Simulation summary

formula & case & method & remark & result \\
\hline
tungsten on the zinc site with added hydrogen near the interface of a-HfO₂ on a-InGaZn₄O₇ & 2.7 Å into the a-InGaZn₄O₇ from interface 1 & r²SCAN & one site in one model; includes a wider rearrangement of the stack; an unsure charge correction; its depth differs with its charge; not checked against measurements & binding energy with respect to atomic H (positive = exothermic binding), q = +4 → +4 2.25 eV; energy required to remove the H atom to a free atom, with the Fermi level at the VBM of amorphous InGaZn₄O₇ 3.94 eV; Eb(H) at EF = midgap of a-InGaZn₄O₇ (vs. free H atom, Eb > 0 means bound) 3.28 eV; energy released on binding a free H atom, with the Fermi level at the conduction-band minimum of amorphous InGaZn₄O₇ 2.62 eV \\
an N vacancy with added H near the interface of pseudomorphic Al0.25Ga0.75N on GaN(0001) & 1.6 Å into the Al0.25Ga0.75N from interface 2, the N face, (000-1), of GaN against Al0.25Ga0.75N & HSE06 & one site in one model; the passivant doesn't stay bonded at the defect; not checked against measurements & binding energy with respect to atomic H (positive = exothermic binding), q = +2 → +2 3.41 eV; H binding energy Eb (free-atom reference, EF at the GaN VBM, positive = bound) 2.92 eV; binding energy relative to an isolated H atom with the Fermi level at midgap of GaN (positive = bound) 2.20 eV \\
B on Si's site with added H near the interface of pseudomorphic Si0.75Ge0.25 on Si(001) & 3.4 Å into the Si0.75Ge0.25 from interface 1 & r²SCAN & one site in one model; not checked against measurements & H binding energy Eb (free-atom reference, EF at the Si₀.₇₅Ge₀.₂₅ VBM, positive = bound) 1.88 eV; binding energy relative to an isolated H atom with the Fermi level at midgap of Si₀.₇₅Ge₀.₂₅ (positive = bound) 1.60 eV; hydrogen binding energy referenced to the isolated atom in the n-type limit (Fermi energy at the CBM of Si₀.₇₅Ge₀.₂₅, positive if favorable) 1.31 eV \\